First-principles data

According to HSE03, substitutional Mg on the Ti site in C54 titanium disilicide (doped with 6.25% magnesium) has an electronic density of states near the Fermi level (within about 0.4 eV) of 0.280 states/eV per atom.
At the DFT-PBEsol level, CoPt₃(1 1 1) [Pm3̄m, No. 221] (d_slab = 8.8 Å) shows a workfunction of 5.49 eV.
According to HISS, Ti₄Co(1 0 0) [I4/m, No. 87] (d_slab = 3.5 Å) has a calculated band gap E_g of 0.00 eV.
According to r2SCAN+SOC, PtAg₃(1 0 0) [I4/mmm, No. 139] (d_slab = 8.1 Å) has a workfunction of 4.61 eV.